Q: What does rSCAN give for tetragonal Mg2HfZrRh2Ga2 in P-4m2, No. 115 (remark: doubtful: the k-mesh, or the interpolation on it, may be too coarse)?
A: The 589 nm reflectivity is 42.84 %, the RI at 589 nm is 2.970 and the extinction coefficient κ (λ = 589 nm) is 2.241.

Q: What does PBEsol give for trigonal BaSrIr2O6 in P3m1, No. 156?
A: The 589 nm reflectivity is 14.14 %, the RI at 589 nm is 2.204, the extinction coefficient κ (λ = 589 nm) is 0.036 and the RI at 193 nm is 1.876.

Task: estimate the PBEsol result for Hf4IrAuSi4 in P4/m.
Answer: 589 nm reflectivity 48.58 %, RI at 589 nm 3.697, extinction coefficient κ (λ = 589 nm) 2.588, RI at 193 nm 2.139 and extinction coefficient κ (λ = 193 nm) 2.565

Q: What does r²SCAN give for cubic W4Ta7Mo5 in P-43m, No. 215?
A: The 589 nm reflectivity is 51.04 %.

Task: estimate the MS2 result for hexagonal Sc3PdPt2Sn3 in P-62m, No. 189.
Answer: 589 nm reflectivity 54.00 %, RI at 589 nm 4.078, extinction coefficient κ (λ = 589 nm) 3.110, RI at 193 nm 1.505 and extinction coefficient κ (λ = 193 nm) 2.321

Q: What does PBEsol give for Zr3TiN4H4 in I4mm?
A: The 589 nm reflectivity is 33.75 %, the RI at 589 nm is 3.672, the extinction coefficient κ (λ = 589 nm) is 0.585, the RI at 193 nm is 2.420 and the extinction coefficient κ (λ = 193 nm) is 2.040.

Task: estimate the PBEsol result for Ta3Os in P4/mmm.
Answer: 589 nm reflectivity 51.53 %, RI at 589 nm 3.301, extinction coefficient κ (λ = 589 nm) 2.957, RI at 193 nm 1.593 and extinction coefficient κ (λ = 193 nm) 2.951

Task: estimate the PBEsol result for orthorhombic FeAl5Cd in Ama2, No. 40.
Answer: 589 nm reflectivity 62.98 %, RI at 589 nm 4.831, extinction coefficient κ (λ = 589 nm) 4.267, RI at 193 nm 0.466 and extinction coefficient κ (λ = 193 nm) 2.370

Q: What does MVS give for orthorhombic PtAu3B4 in C222, No. 21?
A: The 589 nm reflectivity is 37.76 %, the RI at 589 nm is 1.454, the extinction coefficient κ (λ = 589 nm) is 1.823, the RI at 193 nm is 1.615 and the extinction coefficient κ (λ = 193 nm) is 1.766.

Task: estimate the PBEsol result for rock salt ZrN.
Answer: 589 nm reflectivity 93.44 %, RI at 589 nm 0.185, extinction coefficient κ (λ = 589 nm) 3.139, RI at 193 nm 2.563 and extinction coefficient κ (λ = 193 nm) 1.802

Q: What does r²SCAN give for tetragonal EuOBr in P4/nmm, No. 129?
A: The 589 nm reflectivity is 11.02 %, the RI at 589 nm is 1.964, the extinction coefficient κ (λ = 589 nm) is 0.208, the RI at 193 nm is 2.647 and the extinction coefficient κ (λ = 193 nm) is 0.796.

Task: estimate the HSE06+BSE result for orthorhombic perovskite BiInO3 in Pna2_1, No. 33.
Answer: 589 nm reflectivity 19.73 % and RI at 589 nm 2.598

Q: What does r²SCAN give for monoclinic VCu5 in P2/m, No. 10?
A: The 589 nm reflectivity is 61.79 %, the RI at 589 nm is 3.514, the extinction coefficient κ (λ = 589 nm) is 4.051, the RI at 193 nm is 1.277 and the extinction coefficient κ (λ = 193 nm) is 2.087.

Task: estimate the mTASK result for cubic Cd3HgS4 in Pm-3m, No. 221.
Answer: 589 nm reflectivity 21.14 %, RI at 589 nm 2.697, RI at 193 nm 1.422 and extinction coefficient κ (λ = 193 nm) 2.135

Q: What does PBEsol give for Cs2RbNa15As6 in P31m?
A: The 589 nm reflectivity is 34.69 %, the RI at 589 nm is 2.987, the extinction coefficient κ (λ = 589 nm) is 1.548, the RI at 193 nm is 0.699 and the extinction coefficient κ (λ = 193 nm) is 1.170.

Task: estimate the r²SCAN result for tetragonal Y2Cu8Al3Ga in P-4m2, No. 115.
Answer: 589 nm reflectivity 52.05 %, RI at 589 nm 2.958, RI at 193 nm 1.106 and extinction coefficient κ (λ = 193 nm) 1.982

Task: estimate the TPSS result for Pt4Bi3SbAs4 in R3.
Answer: 589 nm reflectivity 59.01 %, RI at 589 nm 4.383, extinction coefficient κ (λ = 589 nm) 3.715, RI at 193 nm 1.294 and extinction coefficient κ (λ = 193 nm) 2.304

Q: What does HSE06 give for rhombohedral TlLaCu2Cl6 in R-3, No. 148?
A: The 589 nm reflectivity is 8.790 %, the RI at 589 nm is 1.843, the extinction coefficient κ (λ = 589 nm) is 0.000, the RI at 193 nm is 1.907 and the extinction coefficient κ (λ = 193 nm) is 0.244.

Q: What does PBEsol give for tetragonal Ca6SnSiO2 in P4/mmm, No. 123?
A: The 589 nm reflectivity is 41.12 %, the RI at 589 nm is 3.749, the extinction coefficient κ (λ = 589 nm) is 1.707, the RI at 193 nm is 1.161 and the extinction coefficient κ (λ = 193 nm) is 1.554.

Q: What does rev-vdW-DF2 give for monoclinic TaSn3TeS5Se2 in Pm, No. 6?
A: The 589 nm reflectivity is 31.65 %, the RI at 589 nm is 3.111, the extinction coefficient κ (λ = 589 nm) is 1.142, the RI at 193 nm is 1.773 and the extinction coefficient κ (λ = 193 nm) is 2.457.

Task: estimate the PBEsol result for cubic Ta7Ag in Im-3m, No. 229.
Answer: 589 nm reflectivity 64.36 % and RI at 193 nm 1.221

Task: estimate the PBEsol result for rhombohedral Sr4IrS6 in R-3c, No. 167.
Answer: 589 nm reflectivity 26.90 %, RI at 589 nm 3.110, extinction coefficient κ (λ = 589 nm) 0.356, RI at 193 nm 2.050 and extinction coefficient κ (λ = 193 nm) 1.650

Task: estimate the r²SCAN result for Zn at the Al position (site 2 of 3) in orthorhombic GaAl5Sb6 in Pmm2, No. 25 (1-in-10 replacement).
Answer: 589 nm reflectivity 34.94 %, RI at 589 nm 3.856, extinction coefficient κ (λ = 589 nm) 0.355, RI at 193 nm 0.747 and extinction coefficient κ (λ = 193 nm) 2.303

Task: estimate the r²SCAN result for tetragonal V6CrRu in P4/mmm, No. 123.
Answer: 589 nm reflectivity 61.80 %

Task: estimate the PBEsol result for rhombohedral LuCuO3 in R-3c, No. 167.
Answer: 589 nm reflectivity 35.22 %, RI at 589 nm 2.076, extinction coefficient κ (λ = 589 nm) 1.832, RI at 193 nm 2.551 and extinction coefficient κ (λ = 193 nm) 0.636

Task: estimate the PBEsol result for hexagonal Ba2Mg6Si3 in P-62m, No. 189.
Answer: 589 nm reflectivity 56.19 %, RI at 589 nm 3.719, extinction coefficient κ (λ = 589 nm) 3.419, RI at 193 nm 0.568 and extinction coefficient κ (λ = 193 nm) 1.635

Q: What does MVS give for PtB in Fmmm?
A: The 589 nm reflectivity is 40.04 %, the RI at 589 nm is 3.757, the extinction coefficient κ (λ = 589 nm) is 1.560, the RI at 193 nm is 1.618 and the extinction coefficient κ (λ = 193 nm) is 1.878.

Task: estimate the SCAN result for cubic Mg7CdSi4 in P-43m, No. 215.
Answer: 589 nm reflectivity 46.96 %, RI at 589 nm 5.320, extinction coefficient κ (λ = 589 nm) 0.421, RI at 193 nm 0.504 and extinction coefficient κ (λ = 193 nm) 2.204

Task: estimate the optB88-vdW result for cubic Li2RhGa in F-43m, No. 216.
Answer: 589 nm reflectivity 66.23 %, RI at 589 nm 1.726, extinction coefficient κ (λ = 589 nm) 3.607 and extinction coefficient κ (λ = 193 nm) 0.987

Q: What does PBEsol give for orthorhombic TiRh3In2 in Cmmm, No. 65?
A: The 589 nm reflectivity is 52.37 %, the RI at 589 nm is 4.279, the extinction coefficient κ (λ = 589 nm) is 2.840, the RI at 193 nm is 1.508 and the extinction coefficient κ (λ = 193 nm) is 2.158.

Task: estimate the PBEsol result for monoclinic ZnInAl10 in C2/m, No. 12.
Answer: 589 nm reflectivity 91.11 %, RI at 589 nm 1.167, extinction coefficient κ (λ = 589 nm) 6.917, RI at 193 nm 0.114 and extinction coefficient κ (λ = 193 nm) 2.170

Task: estimate the r²SCAN result for orthorhombic Cs2AgCuBrCl5 in Fmm2, No. 42.
Answer: 589 nm reflectivity 12.09 %, RI at 589 nm 1.215, extinction coefficient κ (λ = 589 nm) 0.789, RI at 193 nm 1.978 and extinction coefficient κ (λ = 193 nm) 0.308